Calculated properties

NiCoIr2O6 [P1]
functional: r2SCAN+U
density: 9.44 g/cm³
energy above competing phases: 125 meV/atom

ordered Sc₀.₇₅Ga₀.₂₅N [Pmn2₁]
functional: r2SCAN meta-GGA
density: 4.70 g/cm³
cohesive energy: 5.99 eV/atom

ScFeSi [P-62m]
functional: r2SCAN meta-GGA
density: 4.57 g/cm³
energy above competing phases: 17 meV/atom
cohesive energy: 5.04 eV/atom
states at Fermi level: 0.36 per eV per atom

PdSc₂O₄ [Immm]
functional: r2SCAN meta-GGA
density: 4.93 g/cm³
energy above competing phases: 126 meV/atom
cohesive energy: 6.16 eV/atom

TiMnAuP [P4/nmm]
functional: r2SCAN+rVV10
density: 9.55 g/cm³
energy above competing phases: 93 meV/atom
cohesive energy: 4.69 eV/atom
states at Fermi level: 0.44 per eV per atom

HfNbSi2 [Pbam]
functional: r2SCAN meta-GGA
density: 8.03 g/cm³
energy above competing phases: 209 meV/atom
cohesive energy: 6.12 eV/atom
states at Fermi level: 0.39 per eV per atom

Mg2Zn2SiN4 [Pbca]
functional: r2SCAN meta-GGA
density: 4.13 g/cm³
energy above competing phases: 58 meV/atom
cohesive energy: 4.10 eV/atom

La₃Nb₂Ge₂ [Pmma]
functional: r2SCAN meta-GGA
density: 6.78 g/cm³
energy above competing phases: 173 meV/atom
cohesive energy: 5.11 eV/atom
states at Fermi level: 0.45 per eV per atom

Ni2O(SO4) [I41/amd]
functional: r2SCAN+U
density: 4.36 g/cm³
energy above competing phases: 73 meV/atom

LuCuS₂ [P2₁/c]
functional: r2SCAN+rVV10
density: 7.16 g/cm³
cohesive energy: 5.26 eV/atom

Mg2Ga2Tc2O9 [P-3c1]
functional: r2SCAN meta-GGA
density: 5.69 g/cm³
cohesive energy: 5.27 eV/atom

Co2Al2S5 [P-3m1]
functional: r2SCAN+rVV10
density: 3.32 g/cm³
energy above competing phases: 105 meV/atom
cohesive energy: 4.48 eV/atom